DFT results

| crystal | symmetry | theory | result |
|---|---|---|---|
| Sm4Co3Ga16 | P4/mmm | r2SCAN meta-GGA | ε″ (interband, 0.5 eV) 33; ε″ (interband, 0.75 eV) 32; ε″ (interband, 1 eV) 46; ε″ (interband, 1.25 eV) 36; ε″ (interband, 1.5 eV) 35; ε″ (interband, 2 eV) 30 |
| In₂PtPd₃Y₂ | P3m1 | r2SCAN meta-GGA | ε″ (interband, 0.5 eV) 89; ε″ (interband, 0.75 eV) 39; ε″ (interband, 1 eV) 23; ε″ (interband, 1.25 eV) 16; ε″ (interband, 1.5 eV) 11; ε″ (interband, 2 eV) 7.5 |
| AgSr | Pnma | r2SCAN meta-GGA | ε″ (interband, 0.5 eV) 59; ε″ (interband, 0.75 eV) 47; ε″ (interband, 1 eV) 29; ε″ (interband, 1.25 eV) 18; ε″ (interband, 1.5 eV) 12; ε″ (interband, 2 eV) 8.4 |
| Ca3Au2 | R-3 | r2SCAN meta-GGA | ε″ (interband, 0.5 eV) 62; ε″ (interband, 0.75 eV) 40; ε″ (interband, 1 eV) 34; ε″ (interband, 1.25 eV) 26; ε″ (interband, 1.5 eV) 18; ε″ (interband, 2 eV) 8.9 |
| SnGa₃Pd₄Y₂ | P4̄m2 | r2SCAN meta-GGA | ε″ (interband, 0.5 eV) 73; ε″ (interband, 0.75 eV) 50; ε″ (interband, 1 eV) 38; ε″ (interband, 1.25 eV) 27; ε″ (interband, 1.5 eV) 20; ε″ (interband, 2 eV) 12 |
| IrLa₄Se₃ | Cmmm | r2SCAN+rVV10 | ε″ (interband, 0.5 eV) 36; ε″ (interband, 0.75 eV) 13; ε″ (interband, 1 eV) 7.0; ε″ (interband, 1.25 eV) 5.1; ε″ (interband, 1.5 eV) 5.5; ε″ (interband, 2 eV) 3.6 |
| Sc3Co2Ru | P4/mmm | r2SCAN meta-GGA | ε″ (interband, 3 eV) 15; ε″ (interband, 5 eV) 13 |
| Ga₄PdRhSr₂ | Amm2 | r2SCAN meta-GGA | ε″ (interband, 3 eV) 8.1; ε″ (interband, 5 eV) 4.6 |
| Ba4BiSn3O12 | Im-3m | r2SCAN meta-GGA | ε″ (interband, 0.5 eV) 0.00; ε″ (interband, 0.75 eV) 0.00; ε″ (interband, 1 eV) 0.00; ε″ (interband, 1.25 eV) 0.00; ε″ (interband, 1.5 eV) 0.00; ε″ (interband, 2 eV) 1.3 |
| InRh₃Mg₂ | Cmmm | r2SCAN meta-GGA | ε″ (interband, 3 eV) 8.9; ε″ (interband, 5 eV) 8.0 |
| Au₄RhMg₂ | I4/mmm | r2SCAN meta-GGA | ε″ (interband, 3 eV) 13; ε″ (interband, 5 eV) 4.8 |
| Ag4Te3 | Fd-3m | r2SCAN+rVV10 | ε″ (interband, 0.5 eV) 43; ε″ (interband, 0.75 eV) 45; ε″ (interband, 1 eV) 29; ε″ (interband, 1.25 eV) 12; ε″ (interband, 1.5 eV) 13; ε″ (interband, 2 eV) 0.66 |
| Hf2FeAl3 | R-3m | r2SCAN meta-GGA | ε″ (interband, 0.5 eV) 45; ε″ (interband, 0.75 eV) 41; ε″ (interband, 1 eV) 28; ε″ (interband, 1.25 eV) 26; ε″ (interband, 1.5 eV) 25; ε″ (interband, 2 eV) 17 |
| Hg₄Br | C2/m | r2SCAN+rVV10 | ε″ (interband, 3 eV) 14; ε″ (interband, 5 eV) 4.8 |
| Y₆TeS₁₂ | R3̄ | r2SCAN meta-GGA | ε″ (interband, 3 eV) 4.1; ε″ (interband, 5 eV) 7.1 |
| YFe2C2 | Fddd | r2SCAN meta-GGA | ε″ (interband, 0.5 eV) 38; ε″ (interband, 0.75 eV) 19; ε″ (interband, 1 eV) 20; ε″ (interband, 1.25 eV) 27; ε″ (interband, 1.5 eV) 28; ε″ (interband, 2 eV) 21 |
| ZnPt₂Y₃ | P4/mmm | r2SCAN meta-GGA | ε″ (interband, 3 eV) 7.6; ε″ (interband, 5 eV) 11 |
| AlPd₃La₃ | Cmcm | r2SCAN meta-GGA | ε″ (interband, 3 eV) 9.1; ε″ (interband, 5 eV) 7.2 |
| Y4CoRh3 | P4/mmm | r2SCAN meta-GGA | ε″ (interband, 3 eV) 11; ε″ (interband, 5 eV) 8.9 |
| GaIn₂Ca₂ | C2/m | r2SCAN meta-GGA | ε″ (interband, 0.5 eV) 23; ε″ (interband, 0.75 eV) 20; ε″ (interband, 1 eV) 21; ε″ (interband, 1.25 eV) 24; ε″ (interband, 1.5 eV) 29; ε″ (interband, 2 eV) 26 |
| Sc6NiSi2 | P-62m | r2SCAN meta-GGA | ε″ (interband, 0.5 eV) 46; ε″ (interband, 0.75 eV) 28; ε″ (interband, 1 eV) 35; ε″ (interband, 1.25 eV) 24; ε″ (interband, 1.5 eV) 18; ε″ (interband, 2 eV) 11 |
| Rh₅Mg₂B₃ | P4/mbm | r2SCAN meta-GGA | ε″ (interband, 0.5 eV) 53; ε″ (interband, 0.75 eV) 41; ε″ (interband, 1 eV) 29; ε″ (interband, 1.25 eV) 17; ε″ (interband, 1.5 eV) 15; ε″ (interband, 2 eV) 15 |
| In₂Au₃Ag₆ | C2/m | r2SCAN meta-GGA | ε″ (interband, 3 eV) 5.9; ε″ (interband, 5 eV) 3.6 |
| ReY₂B₆ | Pbam | r2SCAN meta-GGA | ε″ (interband, 0.5 eV) 20; ε″ (interband, 0.75 eV) 23; ε″ (interband, 1 eV) 19; ε″ (interband, 1.25 eV) 15; ε″ (interband, 1.5 eV) 12; ε″ (interband, 2 eV) 12 |
| Sr3AgGa2 | Cmmm | r2SCAN meta-GGA | ε″ (interband, 0.5 eV) 47; ε″ (interband, 0.75 eV) 41; ε″ (interband, 1 eV) 30; ε″ (interband, 1.25 eV) 22; ε″ (interband, 1.5 eV) 11; ε″ (interband, 2 eV) 8.8 |
| InPt₉Y₂ | P4/mmm | r2SCAN meta-GGA | ε″ (interband, 0.5 eV) 54; ε″ (interband, 0.75 eV) 45; ε″ (interband, 1 eV) 30; ε″ (interband, 1.25 eV) 23; ε″ (interband, 1.5 eV) 20; ε″ (interband, 2 eV) 30 |
| Y2SeS | R-3m | r2SCAN meta-GGA | ε″ (interband, 3 eV) 2.1; ε″ (interband, 5 eV) 5.6 |
| Ga₄InPt₃Sr₂ | P4̄m2 | r2SCAN meta-GGA | ε″ (interband, 0.5 eV) 58; ε″ (interband, 0.75 eV) 41; ε″ (interband, 1 eV) 30; ε″ (interband, 1.25 eV) 27; ε″ (interband, 1.5 eV) 20; ε″ (interband, 2 eV) 14 |
| Al₂Pt₂NiMnTi₂ | P4̄m2 | r2SCAN meta-GGA | ε″ (interband, 0.5 eV) 36; ε″ (interband, 0.75 eV) 23; ε″ (interband, 1 eV) 17; ε″ (interband, 1.25 eV) 14; ε″ (interband, 1.5 eV) 15; ε″ (interband, 2 eV) 21 |
| NbAuGa | P21/m | r2SCAN meta-GGA | ε″ (interband, 3 eV) 18; ε″ (interband, 5 eV) 10 |
| CuPd₅As | P4/mmm | r2SCAN meta-GGA | ε″ (interband, 0.5 eV) 42; ε″ (interband, 0.75 eV) 37; ε″ (interband, 1 eV) 40; ε″ (interband, 1.25 eV) 35; ε″ (interband, 1.5 eV) 23; ε″ (interband, 2 eV) 16 |
| Bi₄InMg₅ | C2/m | r2SCAN+rVV10 | ε″ (interband, 3 eV) 19; ε″ (interband, 5 eV) 6.4 |